Relaxed structures from a DFT study of interstitial N at the Si core of the Frank partial of vacancy type in SiC (P63mc)

They can include metastable forms and reference structures, such as a clean host or a free molecule. Learned potentials proposed many of the starting structures, and made any amorphous part.

The defect in the perfect supercell (C384NSi384, charge +3, net moment 0.9 μB), relaxed in r2SCAN:
769
Lattice="15.992 -20.1532 0 15.992 20.1532 0 0 0 12.3107" pbc="T T T"
C 17.763 -15.743 0.002
C 10.657 -13.224 0
C 15.99 -13.221 -0.001
C 21.322 -13.229 0
Si 14.21 -12.587 -0.001
Si 19.546 -12.594 -0.001
C 8.884 -10.702 -0.001
C 14.215 -10.698 0
C 19.546 -10.702 0
Si 10.661 -10.075 0
Si 15.992 -10.073 0
Si 21.323 -10.077 0.001
C 10.664 -8.189 -0.001
C 15.993 -8.188 0
C 21.323 -8.19 0
Si 12.442 -7.557 0
Si 17.77 -7.557 0.001
Si 23.099 -7.558 0.001
C 12.444 -5.664 -0.001
C 17.77 -5.664 0
C 23.099 -5.664 0.001
Si 15.994 -5.039 -0.001
Si 21.32 -5.04 0
Si 26.648 -5.041 0
C 15.994 -3.151 0
C 21.32 -3.152 0.001
C 26.649 -3.15 0
Si 19.543 -2.52 0
Si 24.866 -2.52 0
C 14.216 -0.625 -0.001
C 19.541 -0.626 0.001
C 24.861 -0.625 0
Si 15.992 -0.001 0.001
Si 21.314 -0.001 0.001
C 15.99 1.887 0
C 21.316 1.887 0.001
C 26.64 1.891 -0.001
Si 12.442 2.519 0
Si 17.766 2.519 0.001
Si 23.09 2.52 0.001
C 7.107 4.413 -0.001
C 12.438 4.413 -0.001
C 17.766 4.413 0
C 23.094 4.413 0
Si 21.316 5.036 -0.001
Si 26.641 5.045 -0.001
C 10.661 6.926 -0.001
C 15.99 6.925 0
C 21.32 6.924 0
Si 14.213 7.555 -0.001
Si 24.871 7.558 -0.001
C 19.546 9.447 -0.001
C 8.884 9.451 0
C 14.214 9.451 0
Si 10.661 10.075 0.001
Si 15.991 10.068 0
C 10.661 11.965 0
C 15.992 11.96 -0.001
Si 12.436 12.593 0.001
C 12.438 14.492 0.001
C 17.777 14.473 -0.001
C 16.001 16.994 0.003
Si 14.203 17.628 0.001
Si 15.063 -17.587 1.539
C 15.091 -15.717 1.538
Si 13.31 -15.098 1.538
Si 18.655 -15.109 1.538
C 13.321 -13.218 1.539
C 18.655 -13.228 1.538
Si 11.543 -12.589 1.538
Si 16.879 -12.589 1.538
C 11.549 -10.698 1.539
C 16.88 -10.7 1.539
C 22.211 -10.703 1.539
Si 7.997 -10.082 1.539
Si 13.326 -10.073 1.539
Si 18.658 -10.075 1.539
C 8.001 -8.194 1.538
C 13.328 -8.188 1.538
C 18.658 -8.189 1.539
C 23.988 -8.189 1.539
Si 9.779 -7.56 1.539
Si 15.106 -7.556 1.539
Si 20.435 -7.558 1.54
Si 25.763 -7.559 1.54
C 9.782 -5.666 1.538
C 15.107 -5.663 1.538
C 20.434 -5.664 1.539
C 25.764 -5.663 1.539
Si 8.01 -5.048 1.537
Si 13.331 -5.039 1.537
Si 18.657 -5.039 1.538
Si 23.984 -5.04 1.539
C 2.762 -3.258 1.538
C 8.012 -3.158 1.538
C 13.331 -3.152 1.538
C 18.657 -3.152 1.539
C 23.984 -3.151 1.54
C 29.317 -3.142 1.539
Si 6.245 -2.534 1.538
Si 11.557 -2.521 1.537
Si 16.88 -2.519 1.538
Si 22.205 -2.52 1.539
Si 27.526 -2.519 1.539
C 1.347 -0.94 1.539
C 6.24 -0.633 1.538
C 11.554 -0.626 1.538
C 16.878 -0.626 1.539
C 22.202 -0.626 1.54
C 27.511 -0.622 1.54
N 0.293 -0.24 1.539
Si 2.953 0.033 1.537
Si 8.021 -0.002 1.538
Si 13.331 -0.001 1.539
Si 18.654 -0.001 1.54
Si 23.973 0 1.54
Si 29.257 0.018 1.54
C 2.659 1.867 1.538
C 8.001 1.885 1.538
C 13.327 1.887 1.538
C 18.653 1.887 1.539
C 23.979 1.888 1.54
C 29.3 1.898 1.539
Si 4.463 2.532 1.538
Si 9.781 2.52 1.538
Si 15.104 2.519 1.539
Si 20.428 2.519 1.54
Si 25.75 2.524 1.54
C 4.439 4.413 1.538
C 9.773 4.413 1.538
C 15.102 4.413 1.538
C 20.43 4.412 1.539
C 25.758 4.416 1.539
Si 7.999 5.04 1.537
Si 13.326 5.037 1.537
Si 18.653 5.036 1.538
Si 23.979 5.039 1.538
C 7.996 6.925 1.538
C 13.325 6.926 1.538
C 18.655 6.924 1.539
C 23.985 6.926 1.539
Si 6.22 7.558 1.538
Si 11.549 7.557 1.538
Si 16.878 7.553 1.538
Si 22.208 7.554 1.538
C 16.88 9.449 1.539
C 22.212 9.447 1.539
C 11.549 9.452 1.539
Si 7.996 10.075 1.54
Si 13.325 10.072 1.539
Si 18.659 10.065 1.539
C 13.325 11.963 1.539
C 18.664 11.956 1.539
Si 15.102 12.581 1.539
Si 20.454 12.563 1.538
C 20.474 14.449 1.538
C 15.103 14.484 1.539
Si 18.708 15.025 1.538
Si 13.321 15.109 1.539
Si 16.981 17.349 1.54
C 15.955 -18.198 3.101
Si 17.766 -17.628 3.09
C 17.763 -15.743 3.074
Si 15.985 -15.1 3.079
C 10.657 -13.224 3.078
C 15.99 -13.221 3.078
C 21.322 -13.228 3.077
Si 14.21 -12.587 3.077
Si 19.546 -12.593 3.077
C 8.884 -10.702 3.078
C 14.215 -10.698 3.078
C 19.546 -10.702 3.078
Si 10.661 -10.075 3.078
Si 15.992 -10.073 3.078
Si 21.323 -10.077 3.078
C 10.664 -8.189 3.078
C 15.993 -8.188 3.077
C 21.323 -8.19 3.078
Si 7.117 -7.568 3.079
Si 12.442 -7.557 3.078
Si 17.77 -7.557 3.078
Si 23.099 -7.558 3.079
C 7.123 -5.673 3.079
C 12.444 -5.664 3.077
C 17.77 -5.664 3.078
C 23.099 -5.664 3.078
Si 5.354 -5.062 3.079
Si 10.669 -5.042 3.077
Si 15.994 -5.039 3.076
Si 21.32 -5.04 3.078
Si 26.648 -5.041 3.078
C 5.361 -3.169 3.08
C 10.67 -3.153 3.078
C 15.994 -3.151 3.078
C 21.32 -3.152 3.079
C 26.649 -3.149 3.079
Si 3.599 -2.567 3.09
Si 8.898 -2.524 3.078
Si 14.218 -2.519 3.076
Si 19.543 -2.52 3.077
Si 24.866 -2.52 3.079
C 3.612 -0.654 3.11
C 8.894 -0.628 3.079
C 14.216 -0.625 3.077
C 19.541 -0.626 3.078
C 24.861 -0.625 3.08
C 30.122 -0.619 3.105
Si 5.397 -0.002 3.093
Si 10.672 -0.001 3.078
Si 15.992 -0.001 3.078
Si 21.314 -0.001 3.079
Si 26.624 0.004 3.083
C 5.336 1.882 3.077
C 10.664 1.887 3.077
C 15.99 1.887 3.077
C 21.316 1.887 3.078
C 26.64 1.891 3.08
Si 7.121 2.522 3.078
Si 12.442 2.519 3.078
Si 17.766 2.519 3.078
Si 23.09 2.52 3.079
Si 28.406 2.534 3.084
C 7.107 4.413 3.076
C 12.438 4.413 3.077
C 17.766 4.413 3.078
C 23.094 4.413 3.078
C 28.422 4.422 3.079
Si 5.334 5.041 3.079
Si 10.663 5.038 3.076
Si 15.99 5.036 3.076
Si 21.317 5.036 3.077
Si 26.641 5.045 3.078
C 10.661 6.926 3.077
C 15.99 6.925 3.078
C 21.32 6.924 3.078
Si 8.885 7.558 3.077
Si 14.213 7.555 3.077
Si 19.543 7.553 3.077
Si 24.871 7.558 3.078
C 19.546 9.447 3.079
C 8.884 9.451 3.078
C 14.214 9.451 3.078
Si 10.661 10.075 3.078
Si 15.991 10.068 3.079
Si 21.326 10.065 3.081
C 10.661 11.965 3.078
C 15.992 11.96 3.078
C 21.331 11.952 3.082
Si 12.436 12.593 3.078
Si 17.773 12.574 3.081
C 12.438 14.492 3.078
C 17.777 14.473 3.078
Si 15.993 15.073 3.083
C 16 16.994 3.076
Si 14.202 17.628 3.078
Si 31.776 0.139 3.257
C 15.09 -15.712 4.625
Si 13.309 -15.097 4.619
Si 18.657 -15.111 4.616
C 13.321 -13.217 4.617
C 18.655 -13.228 4.615
Si 11.542 -12.588 4.616
Si 16.88 -12.589 4.616
C 11.549 -10.698 4.617
C 16.881 -10.699 4.616
C 22.211 -10.703 4.616
Si 7.997 -10.08 4.618
Si 13.326 -10.073 4.617
Si 18.658 -10.075 4.617
C 8.001 -8.192 4.618
C 13.329 -8.188 4.616
C 18.658 -8.189 4.616
C 23.988 -8.19 4.617
Si 9.778 -7.559 4.618
Si 15.106 -7.556 4.617
Si 20.435 -7.558 4.617
Si 25.763 -7.559 4.617
C 9.781 -5.665 4.617
C 15.107 -5.663 4.616
C 20.434 -5.664 4.617
C 25.764 -5.663 4.617
Si 8.008 -5.046 4.618
Si 13.331 -5.039 4.615
Si 18.657 -5.039 4.616
Si 23.984 -5.04 4.617
C 2.669 -3.151 4.614
C 8.009 -3.156 4.618
C 13.331 -3.151 4.616
C 18.657 -3.152 4.617
C 23.984 -3.151 4.618
C 29.32 -3.15 4.616
Si 6.241 -2.531 4.622
Si 11.557 -2.52 4.616
Si 16.88 -2.519 4.616
Si 22.205 -2.52 4.617
Si 27.53 -2.522 4.619
C 0.87 -0.611 4.577
C 6.239 -0.633 4.628
C 11.554 -0.626 4.617
C 16.878 -0.626 4.617
C 22.202 -0.626 4.618
C 27.506 -0.625 4.627
Si 2.67 0.009 4.616
Si 8.018 -0.001 4.622
Si 13.331 -0.001 4.617
Si 18.653 -0.001 4.617
Si 23.972 0 4.62
C 2.662 1.886 4.614
C 8 1.886 4.617
C 13.327 1.887 4.616
C 18.653 1.887 4.617
C 23.978 1.888 4.618
C 29.299 1.899 4.625
Si 4.448 2.522 4.619
Si 9.78 2.52 4.617
Si 15.104 2.519 4.617
Si 20.428 2.519 4.617
Si 25.748 2.524 4.619
C 4.44 4.411 4.615
C 9.773 4.413 4.615
C 15.102 4.413 4.616
C 20.43 4.412 4.617
C 25.758 4.416 4.617
Si 7.998 5.039 4.616
Si 13.326 5.037 4.615
Si 18.653 5.036 4.616
Si 23.979 5.039 4.617
C 7.995 6.925 4.616
C 13.325 6.926 4.616
C 18.655 6.925 4.617
C 23.985 6.926 4.617
Si 6.22 7.558 4.616
Si 11.549 7.557 4.616
Si 16.878 7.554 4.616
Si 22.208 7.554 4.617
C 22.212 9.447 4.619
C 11.549 9.452 4.617
C 16.88 9.45 4.617
Si 7.996 10.075 4.617
Si 13.325 10.073 4.617
Si 18.659 10.068 4.619
C 13.326 11.965 4.617
C 18.66 11.958 4.619
Si 15.103 12.586 4.619
Si 20.439 12.585 4.617
C 15.103 14.489 4.62
C 20.44 14.485 4.615
Si 13.321 15.109 4.618
Si 18.664 15.1 4.618
Si 16.884 17.629 4.614
Si 15.067 -17.582 4.654
Si 29.253 0.012 4.657
C 15.982 -18.256 6.157
Si 17.765 -17.625 6.159
C 17.764 -15.737 6.154
Si 15.989 -15.097 6.161
C 10.657 -13.223 6.156
C 15.991 -13.218 6.157
C 21.321 -13.229 6.154
Si 14.211 -12.587 6.155
Si 19.546 -12.594 6.154
C 8.885 -10.702 6.156
C 14.215 -10.697 6.155
C 19.546 -10.702 6.155
Si 10.661 -10.075 6.156
Si 15.992 -10.073 6.156
Si 21.323 -10.077 6.156
C 10.664 -8.189 6.156
C 15.993 -8.187 6.155
C 21.323 -8.19 6.155
Si 7.112 -7.561 6.156
Si 12.441 -7.556 6.156
Si 17.771 -7.556 6.156
Si 23.099 -7.559 6.156
C 7.112 -5.665 6.154
C 12.443 -5.663 6.155
C 17.771 -5.664 6.155
C 23.099 -5.664 6.156
Si 5.338 -5.046 6.155
Si 10.669 -5.04 6.155
Si 15.994 -5.039 6.154
Si 21.32 -5.04 6.155
Si 26.648 -5.042 6.156
C 5.334 -3.153 6.154
C 10.669 -3.152 6.156
C 15.994 -3.151 6.155
C 21.32 -3.152 6.156
C 26.65 -3.151 6.157
Si 3.561 -2.524 6.157
Si 8.896 -2.522 6.156
Si 14.219 -2.519 6.154
Si 19.542 -2.52 6.155
Si 24.867 -2.52 6.157
C 3.546 -0.626 6.151
C 8.892 -0.627 6.158
C 14.216 -0.625 6.155
C 19.54 -0.626 6.156
C 24.86 -0.625 6.16
C 30.195 -0.62 6.158
Si 5.336 -0.001 6.157
Si 10.671 -0.001 6.157
Si 15.992 -0.001 6.156
Si 21.313 -0.001 6.157
Si 26.624 0.004 6.165
Si 31.966 0.012 6.169
C 5.33 1.885 6.154
C 10.663 1.887 6.155
C 15.99 1.887 6.155
C 21.315 1.887 6.156
C 26.638 1.891 6.159
Si 7.112 2.52 6.155
Si 12.441 2.52 6.156
Si 17.766 2.519 6.156
Si 23.088 2.521 6.156
Si 28.405 2.533 6.164
C 7.106 4.412 6.154
C 12.438 4.414 6.155
C 17.766 4.413 6.155
C 23.093 4.414 6.155
C 28.42 4.422 6.157
Si 5.332 5.039 6.155
Si 10.662 5.038 6.154
Si 15.99 5.037 6.154
Si 21.316 5.037 6.155
Si 26.64 5.045 6.156
C 10.661 6.926 6.155
C 15.99 6.926 6.155
C 21.319 6.924 6.156
Si 8.884 7.557 6.154
Si 14.214 7.556 6.154
Si 19.543 7.554 6.155
Si 24.871 7.559 6.155
C 19.546 9.449 6.156
C 8.884 9.451 6.155
C 14.214 9.452 6.155
Si 10.661 10.075 6.156
Si 15.992 10.072 6.156
Si 21.324 10.072 6.157
C 10.661 11.965 6.156
C 15.993 11.964 6.156
C 21.325 11.962 6.156
Si 12.436 12.593 6.157
Si 17.771 12.589 6.156
C 12.438 14.491 6.156
C 17.771 14.489 6.155
Si 15.995 15.111 6.157
C 15.993 17.01 6.151
Si 14.209 17.633 6.157
Si 15.088 -17.62 7.694
C 15.097 -15.731 7.694
Si 13.316 -15.103 7.694
Si 18.658 -15.11 7.693
C 13.323 -13.221 7.694
C 18.656 -13.226 7.694
Si 11.544 -12.59 7.694
Si 16.881 -12.586 7.693
C 11.55 -10.699 7.694
C 16.881 -10.697 7.694
C 22.211 -10.703 7.694
Si 7.996 -10.078 7.695
Si 13.327 -10.073 7.695
Si 18.659 -10.075 7.695
C 7.999 -8.19 7.694
C 13.329 -8.187 7.694
C 18.658 -8.189 7.694
C 23.987 -8.19 7.694
Si 9.777 -7.558 7.694
Si 15.106 -7.556 7.695
Si 20.435 -7.558 7.695
Si 25.763 -7.559 7.695
C 9.777 -5.664 7.693
C 15.107 -5.663 7.694
C 20.434 -5.664 7.695
C 25.763 -5.664 7.695
Si 8.003 -5.042 7.693
Si 13.332 -5.039 7.693
Si 18.657 -5.039 7.693
Si 23.984 -5.041 7.694
C 2.667 -3.151 7.694
C 8.001 -3.152 7.693
C 13.332 -3.151 7.693
C 18.657 -3.152 7.695
C 23.984 -3.152 7.695
C 29.317 -3.148 7.695
Si 6.227 -2.524 7.693
Si 11.558 -2.52 7.693
Si 16.88 -2.519 7.693
Si 22.204 -2.52 7.695
Si 27.533 -2.519 7.695
C 0.886 -0.622 7.695
C 6.217 -0.628 7.693
C 11.555 -0.626 7.693
C 16.878 -0.626 7.694
C 22.2 -0.626 7.695
C 27.53 -0.622 7.695
Si 2.667 0.004 7.694
Si 8.002 -0.002 7.693
Si 13.332 0 7.694
Si 18.653 -0.001 7.695
Si 23.969 0.001 7.696
Si 29.299 0.008 7.695
C 2.661 1.889 7.693
C 7.996 1.885 7.693
C 13.327 1.887 7.693
C 18.653 1.887 7.694
C 23.975 1.888 7.695
C 29.307 1.895 7.694
Si 4.444 2.522 7.693
Si 9.777 2.519 7.694
Si 15.104 2.519 7.695
Si 20.427 2.519 7.695
Si 25.745 2.525 7.695
C 4.44 4.412 7.693
C 9.772 4.413 7.693
C 15.102 4.413 7.694
C 20.43 4.412 7.694
C 25.756 4.417 7.694
Si 7.997 5.038 7.693
Si 13.326 5.038 7.693
Si 18.653 5.036 7.693
Si 23.977 5.04 7.694
C 7.995 6.925 7.694
C 13.326 6.926 7.694
C 18.655 6.925 7.694
C 23.984 6.927 7.694
Si 6.219 7.558 7.693
Si 11.549 7.557 7.693
Si 16.878 7.555 7.693
Si 22.207 7.556 7.694
C 11.55 9.452 7.694
C 16.88 9.451 7.694
C 22.211 9.45 7.694
Si 7.996 10.075 7.695
Si 13.326 10.075 7.695
Si 18.658 10.072 7.695
C 13.327 11.966 7.694
C 18.659 11.963 7.694
Si 15.103 12.593 7.695
Si 20.438 12.59 7.694
C 15.105 14.495 7.694
C 20.437 14.488 7.693
Si 13.324 15.112 7.694
Si 18.663 15.108 7.694
Si 16.883 17.631 7.694
C 15.983 -18.256 9.231
Si 17.765 -17.625 9.229
C 17.764 -15.737 9.233
Si 15.989 -15.097 9.226
C 10.657 -13.223 9.233
C 15.991 -13.218 9.231
C 21.321 -13.229 9.233
Si 14.211 -12.587 9.232
Si 19.546 -12.594 9.232
C 8.885 -10.702 9.232
C 14.215 -10.697 9.233
C 19.545 -10.702 9.233
Si 10.661 -10.075 9.233
Si 15.992 -10.073 9.233
Si 21.323 -10.077 9.234
C 10.664 -8.189 9.232
C 15.993 -8.188 9.233
C 21.323 -8.19 9.233
Si 7.112 -7.562 9.232
Si 12.441 -7.556 9.233
Si 17.771 -7.557 9.234
Si 23.099 -7.559 9.234
C 7.112 -5.665 9.232
C 12.443 -5.663 9.232
C 17.77 -5.664 9.233
C 23.099 -5.664 9.234
Si 5.338 -5.046 9.231
Si 10.669 -5.041 9.23
Si 15.994 -5.039 9.232
Si 21.32 -5.04 9.233
Si 26.648 -5.042 9.232
C 5.335 -3.153 9.232
C 10.669 -3.152 9.231
C 15.994 -3.151 9.233
C 21.32 -3.152 9.234
C 26.65 -3.151 9.233
Si 3.561 -2.524 9.229
Si 8.896 -2.523 9.229
Si 14.219 -2.519 9.232
Si 19.542 -2.52 9.233
Si 24.867 -2.52 9.233
C 3.546 -0.626 9.236
C 8.892 -0.628 9.228
C 14.217 -0.625 9.232
C 19.54 -0.626 9.234
C 24.86 -0.625 9.231
C 30.195 -0.62 9.232
Si 5.336 -0.001 9.23
Si 10.671 -0.001 9.231
Si 15.992 -0.001 9.234
Si 21.313 -0.001 9.235
Si 26.625 0.004 9.225
Si 31.966 0.012 9.22
C 5.33 1.885 9.232
C 10.663 1.887 9.231
C 15.99 1.887 9.233
C 21.315 1.887 9.234
C 26.638 1.891 9.231
Si 7.112 2.519 9.231
Si 12.441 2.52 9.232
Si 17.766 2.519 9.234
Si 23.088 2.521 9.234
Si 28.405 2.533 9.225
C 7.106 4.412 9.232
C 12.438 4.414 9.232
C 17.766 4.413 9.233
C 23.093 4.414 9.233
C 28.42 4.422 9.231
Si 5.332 5.039 9.231
Si 10.662 5.038 9.231
Si 15.99 5.037 9.232
Si 21.316 5.037 9.232
Si 26.64 5.045 9.232
C 10.661 6.926 9.232
C 15.99 6.926 9.233
C 21.319 6.924 9.233
Si 8.884 7.557 9.232
Si 14.214 7.556 9.232
Si 19.543 7.554 9.232
Si 24.871 7.559 9.232
C 19.546 9.449 9.232
C 8.884 9.451 9.233
C 14.214 9.452 9.233
Si 10.661 10.075 9.233
Si 15.992 10.072 9.233
Si 21.324 10.071 9.233
C 10.661 11.965 9.233
C 15.993 11.964 9.232
C 21.326 11.962 9.232
Si 12.436 12.593 9.233
Si 17.771 12.589 9.232
C 12.438 14.491 9.233
C 17.771 14.489 9.233
Si 15.995 15.111 9.231
C 15.994 17.011 9.238
Si 14.209 17.633 9.232
Si 15.067 -17.581 10.734
Si 29.254 0.012 10.733
C 15.09 -15.711 10.763
Si 13.309 -15.096 10.768
Si 18.657 -15.111 10.77
C 13.321 -13.217 10.771
C 18.655 -13.228 10.772
Si 11.542 -12.588 10.771
Si 16.88 -12.589 10.77
C 11.549 -10.698 10.772
C 16.881 -10.699 10.772
C 22.211 -10.703 10.772
Si 7.997 -10.08 10.771
Si 13.326 -10.073 10.772
Si 18.658 -10.075 10.773
C 8.001 -8.192 10.769
C 13.328 -8.188 10.771
C 18.658 -8.189 10.772
C 23.988 -8.19 10.772
Si 9.778 -7.56 10.771
Si 15.106 -7.556 10.772
Si 20.435 -7.558 10.773
Si 25.763 -7.559 10.772
C 9.781 -5.666 10.77
C 15.107 -5.663 10.771
C 20.434 -5.664 10.772
C 25.764 -5.663 10.772
Si 8.009 -5.046 10.768
Si 13.331 -5.039 10.77
Si 18.657 -5.039 10.771
Si 23.984 -5.04 10.772
C 2.669 -3.151 10.773
C 8.01 -3.156 10.768
C 13.331 -3.151 10.771
C 18.657 -3.152 10.772
C 23.984 -3.151 10.772
C 29.32 -3.15 10.773
Si 6.241 -2.532 10.764
Si 11.557 -2.52 10.769
Si 16.88 -2.519 10.771
Si 22.205 -2.52 10.772
Si 27.53 -2.522 10.771
C 0.87 -0.611 10.812
C 6.24 -0.633 10.757
C 11.554 -0.626 10.77
C 16.878 -0.626 10.772
C 22.202 -0.626 10.772
C 27.507 -0.625 10.764
Si 2.67 0.009 10.771
Si 8.018 -0.001 10.765
Si 13.331 -0.001 10.771
Si 18.653 -0.001 10.773
Si 23.972 0 10.772
C 2.663 1.886 10.772
C 8 1.886 10.769
C 13.327 1.887 10.771
C 18.653 1.887 10.772
C 23.978 1.888 10.772
C 29.299 1.899 10.763
Si 4.448 2.522 10.768
Si 9.779 2.52 10.77
Si 15.104 2.519 10.772
Si 20.428 2.519 10.773
Si 25.748 2.524 10.771
C 4.44 4.411 10.771
C 9.773 4.413 10.771
C 15.102 4.413 10.771
C 20.43 4.412 10.772
C 25.758 4.416 10.771
Si 7.998 5.039 10.769
Si 13.326 5.037 10.77
Si 18.653 5.036 10.771
Si 23.979 5.039 10.771
C 7.995 6.925 10.771
C 13.326 6.926 10.771
C 18.655 6.924 10.771
C 23.985 6.926 10.772
Si 6.22 7.558 10.77
Si 11.549 7.557 10.771
Si 16.878 7.554 10.771
Si 22.208 7.554 10.77
C 22.212 9.447 10.77
C 11.549 9.452 10.772
C 16.88 9.45 10.771
Si 7.996 10.075 10.772
Si 13.325 10.073 10.772
Si 18.659 10.068 10.771
C 13.326 11.965 10.772
C 18.661 11.958 10.769
Si 15.103 12.586 10.77
Si 20.439 12.585 10.771
C 15.103 14.489 10.768
C 20.44 14.485 10.772
Si 13.321 15.109 10.771
Si 18.664 15.1 10.769
Si 16.885 17.629 10.774
Si 31.778 0.141 12.131
C 15.955 -18.196 12.286
Si 17.767 -17.628 12.297
Si 15.985 -15.1 12.307
Si 7.117 -7.568 12.309
C 7.124 -5.673 12.308
Si 5.354 -5.063 12.307
Si 10.669 -5.042 12.308
C 5.362 -3.169 12.306
C 10.67 -3.153 12.309
Si 3.599 -2.567 12.297
Si 8.898 -2.524 12.307
Si 14.218 -2.519 12.309
C 3.614 -0.655 12.275
C 8.894 -0.628 12.307
C 30.124 -0.619 12.286
Si 5.397 -0.002 12.293
Si 10.672 -0.001 12.309
Si 26.625 0.004 12.308
C 5.336 1.883 12.308
C 10.664 1.887 12.309
Si 7.121 2.522 12.309
Si 28.406 2.534 12.305
C 28.422 4.422 12.309
Si 5.334 5.041 12.307
Si 10.663 5.038 12.309
Si 15.99 5.036 12.309
Si 8.885 7.558 12.309
Si 19.543 7.553 12.309
Si 21.326 10.065 12.308
C 21.331 11.952 12.305
Si 17.773 12.574 12.307
Si 15.993 15.074 12.305
